CaCuAl in P31m, trigonal, Ga substituting for Al, substitution level 1/9 by HSE -> mean density of states in a window of roughly ±0.4 eV centred on E$_F$ 0.385 states/eV per atom
Sn$_2$Ge$_3$C in P3m1, trigonal by rMS-RPBEl -> mean density of states in a window of roughly ±0.4 eV centred on E$_F$ 0.134 states/eV per atom
Zr$_2$AuAg(100) slab in I4/mmm, tetragonal, t$_{film}$ = 4.2 Å by r²SCAN (remark: doubtful) -> mean density of states in a window of roughly ±0.2 eV centred on E$_F$ 1.149 states/eV per atom
Ba$_2$ThAg$_2$Se$_5$(010) slab in C2/m, monoclinic, t$_{film}$ = 8.7 Å by r²SCAN -> E$_{vac}$ − E$_{CBM}$ 3.1 eV
IrAl$_3$(001) slab in Cmcm, orthorhombic, t$_{film}$ = 12.7 Å by r²SCAN+rVV10 (remark: doubtful: it includes the strain energy of another functional's geometry) -> specific surface energy 2.2 J/m²
MgScAu$_2$ in P6$_3$/mmc, hexagonal, neutral missing Au atom, supercell of 32 atoms by r²SCAN -> mean density of states in a window of roughly ±0.4 eV centred on E$_F$ 0.545 states/eV per atom
LiBa$_5$Nb$_4$O$_{15}$ in R-3m, rhombohedral, S substituting for O (site 1 of 3), substitution level 1/15 by r²SCAN -> lattice constant a 5.891 Å, c 36.25 Å, average of the 2 shortest interatomic distances from the doping site 2.405 Å, relative change in volume per atom 5.190 %
Ag$_3$AuIn$_8$ in P422, tetragonal by PET-OMat-S (machine-learned potential) -> G$_{Hill}$ 9.34 GPa, Young's modulus (Voigt–Reuss–Hill average) 26.48 GPa, highest Γ-point phonon frequency of the simulation cell 141.0 cm^-1, mixing energy relative to AgIn$_2$ and AuIn$_2$ in the I4/mcm structure -3.740 meV atom⁻¹, VRH Poisson's ratio 0.417, speed of sound (longitudinal, polycrystalline) 2.779 km s⁻¹
Fe$_5$Co in P-1, triclinic by GGA-PBEsol (remark: doubtful: it relaxed to a cell whose proportions differ from the given one's by over 8%) -> bulk elastic modulus 202 GPa
Rh6TiAl in Pmm2 by r²SCAN -> V/N 14 A^3/atom
CaMg$_2$PAs in P3m1, trigonal, neutral native As interstitial, 30-atom supercell, referenced to the pure elements by r²SCAN -> energy of formation 3.1 eV
ordered Hf$_{0.5}$Ti$_{0.5}$Te$_2$(110) slab in Imma, orthorhombic, t$_{film}$ = 8.3 Å by r²SCAN -> mean nearest-neighbour (NN) spacing 2.744 Å, film thickness (nucleus to nucleus) 6.247 Å, shortest interatomic distance 2.669 Å
Y$_2$Pt$_2$In(100) slab in P4/mbm, tetragonal, t$_{film}$ = 15.4 Å by r²SCAN -> work function 3.3 eV
beta-Mn-type Mo$_3$Al$_2$C(001) slab, t$_{film}$ = 5.1 Å by r²SCAN -> mean density of states in a window of roughly ±0.2 eV centred on E$_F$ 0.723 states/eV per atom
MgTiIrGa(110) slab in F-43m, cubic, t$_{film}$ = 10.9 Å by MACE-MPA-0+D3(BJ) (machine-learned potential) -> specific surface energy 2.1 J/m²
SrCa$_2$Al in P4/mmm, tetragonal, neutral missing Sr atom, supercell of 32 atoms by GGA-PBEsol -> mean density of states in a window of roughly ±0.4 eV centred on E$_F$ 0.978 states/eV per atom
ordered Sc$_3$Hf$_{0.5}$Zr$_{0.5}$ in Pmm2, orthorhombic by HSE -> formation energy 0.0 eV atom⁻¹
CuHgSeBr in Pmma, In substituting for Hg (site 2 of 2), 1 in 8 by r²SCAN+D3(BJ) -> energy of substitution 0.2 eV
Ta2SnO6 in C2/m, (110) surface, 10.6 Å film by GGA-PBEsol (remark: doubtful: the cells may differ in a second way, such as a distortion that only some of them made, so their differences needn't come from the stated change) -> specific surface energy 0.6 J/m²
Zr$_{10}$Ga$_3$Bi$_3$ in P-62m, hexagonal, neutral Bi on the Zr site (next to 3 Bi, 2 Ga and 10 Zr), supercell of 32 atoms by DFT-LDA -> mean density of states in a window of roughly ±0.4 eV centred on E$_F$ 0.723 states/eV per atom
Pd6SnTe2 in I4mm, (100) surface, 6.0 Å film by HSE -> work function 4.7 eV
SrZnAsF, (100)-oriented slab, thickness ≈ 8 Å by GGA-PBEsol -> E$_{vac}$ − E$_{CBM}$ 2.6 eV
TiAuAl in P-6m2, hexagonal by r²SCAN -> lattice constant a 4.369 Å, c 2.994 Å, density ρ 9.120 g/cm3, mean nearest-neighbour (NN) spacing 2.659 Å, shortest interatomic distance 2.523 Å
La$_3$BiO in R-3m, rhombohedral, W substituting for Bi, substitution level 1/7 by r²SCAN+rVV10 -> energy of substitution 3.9 eV